First-principles data

We ran LAK on ordered Ta2Mo0.5W0.5CN2 (space group #8) (remark: doubtful: it includes the strain energy of another functional's geometry) and found that its ΔE_mix vs. Pm Ta2WCN2 and Pm Ta2MoCN2 is -0.772 meV per atom.